## triclinic Sn2GeSiO8 [P-1, #2]
PBEsol results
mean electron effective mass: 0.24 m_e

## SrBi3, (111) film, about 12 Å thick, with Sn for the outermost Bi
PW91 results
theoretical band gap: 0.00 eV

## HfZrNbN3 [C2]
PBEsol results
density of states within about 0.4 eV of the Fermi level: 0.336 states/eV per atom

## CoFe, (001) film, ~8 Å slab cut parallel to the {110} planes of the cubic parent structure
LDA results
density of states within about 0.2 eV of the Fermi level: 1.516 states/eV per atom
spin polarisation near the Fermi level: -71.99 %
largest spin moment on one atom: 2.489 μB

## trigonal In2SeS [P3m1, #156], sheet, 3 ML
PBE+D3(BJ) results
remark: doubtful
ionization energy: 5.79 eV

## Sb2STe2, neutral Sb vacancy (V_Sb) (3-fold site) in a sheet, 35 atoms/cell
PBEsol results
height between the outermost atoms: 7.323 Å
mean outward shift of the defect site's first shell of neighbours: 0.580 Å
largest shift of a host atom: 0.611 Å

## HfZrO4 [Pc], (010) surface, 10.1 Å film
PBEsol results
ionization energy: 7.10 eV

## cubic Ag3HgLi12 [Pm-3m, #221]
SevenNet-l3i5 (machine-learned potential) results
shear modulus (Hill average): 5.86 GPa
Young's modulus (Hill average): 16.04 GPa
highest zone-centre vibration of the computed cell: 324.2 cm⁻¹
energy of mixing from HgLi3 and AgLi3 in the Fm-3m structure: 5.212 meV/atom
Poisson's ratio (Hill average): 0.370